Computed values

At the PBEsol with a finer k-mesh on r2SCAN+rVV10 geometries level, a shorted capacitor of wurtzite Al0.67Sc0.33N (0001) on Mo(110) and under Ru(0001) (8 cation planes thick, ordered alloy with zigzag chains of the rarer cation, bcc Mo and hcp Ru strained to fit the film, abrupt single-domain model, polarized away from the top interface) (remark: the same calculation in HSE06 missed its lab check) shows an electron barrier Φ_e at the interface with negative bound polarization charge of 1.26 eV, an n-type SBH (polarization into the interface) of 1.10 eV, a hole barrier height for polarization directed away from the interface of 1.51 eV and a Schottky barrier for holes Φ_Bp (P toward the contact) of 1.68 eV.
According to spin-polarized r2SCAN+rVV10 on geometries relaxed without spin, a ferroelectric Pca2_1 Hf0.5Zr0.5O2(001) film sandwiched between Ti-terminated TiN(111) electrodes under short-circuit conditions (8 cation planes thick, ordered alloy, rock-salt TiN strained to fit the film, abrupt single-domain model, polarization counted from cubic fluorite, with V in place of all the outermost cations and 1/2 O added for each outermost cation at its top interface, polarized away from the top interface) (remark: the same calculation in HSE06 missed its lab check; some inner layers became distorted; sensitive to spin) has an electron barrier Φ_e at the interface with negative bound polarization charge of 2.65 eV, an n-type SBH (polarization into the interface) of 0.51 eV, a hole barrier height for polarization directed away from the interface of 1.96 eV and a Schottky barrier for holes Φ_Bp (P toward the contact) of 4.10 eV.